monoclinic ordered Ba0.5Ca0.5N2 [C2], V_Ca^{0}, 24-atom cell | DFT (LDA) | density of states N(E) averaged over approximately EF ± 0.4 eV: 0.463 states/eV per atom
CaAg4P2 [Cmmm], Si substituting for P, 12.5% Si | r²SCAN+D3(BJ) | density of states N(E) averaged over approximately EF ± 0.4 eV: 0.227 states/eV per atom
YCuAs2 [C2/m] | r²SCAN+rVV10 | density of states N(E) averaged over approximately EF ± 0.4 eV: 0.187 states/eV per atom
CoTl2GeO6 [R3], Si substituting for Tl (site 2 of 2), 1 in 8 | DFT (r2SCAN) | density of states N(E) averaged over approximately EF ± 0.4 eV: 0.063 states/eV per atom | DOS spin polarization near EF: -25.60 % | M_tot per cell: 11.89 μ_B | largest atomic spin magnetic moment: 2.613 μ_B
hexagonal MgZrNi [P-62m] | DFT (r2SCAN) | density of states N(E) averaged over approximately EF ± 0.4 eV: 0.813 states/eV per atom
tetragonal ScTiPd6 [P4/mmm], V_Pd^{0} (next to 8 Pd and 4 Ti), 32-atom cell | r²SCAN+rVV10 (remark: doubtful) | density of states N(E) averaged over approximately EF ± 0.4 eV: 0.433 states/eV per atom
tetragonal LiUN2 [I4_1/amd], B_N, 1 in 16 | DFT (r2SCAN) | density of states N(E) averaged over approximately EF ± 0.4 eV: 0.422 states/eV per atom | DOS spin polarization near EF: 67.07 % | M_tot per cell: 6 μ_B | largest atomic spin magnetic moment: 1.065 μ_B
cubic Ca4Cu [Pm-3m], Pd_Cu, 1 in 8 | DFT-PBEsol | density of states N(E) averaged over approximately EF ± 0.4 eV: 0.986 states/eV per atom